## Cu11O2(AsO4)6 in P-1, no. 2
r²SCAN+U results
remark: the magnetic order is undecided
largest atomic moment: 0.73 μB
magnetisation: 0.12 T
lead of parallel spins over the best other order: -10 meV per magnetic atom

## ErFe6Sn4Ge2 in P6/mmm
r2SCAN meta-GGA results
remark: 4f moments left out
largest atomic moment: 2.71 μB
magnetisation: 0.00 T
size of the spin polarisation at Fermi level: 0.00 %
lead of parallel spins over the best other order: -17 meV per magnetic atom

## Cu3TeS2 in C2/m
HSE06 hybrid DFT results
largest atomic moment: 0.18 μB
magnetisation: 0.06 T

## Ba4ZnO (barium zinc oxide) in Cmcm, no. 63
r2SCAN meta-GGA results
largest atomic moment: 0.25 μB
magnetisation: 0.00 T
size of the spin polarisation at Fermi level: 0.00 %
lead of parallel spins over the best other order: -30 meV per magnetic atom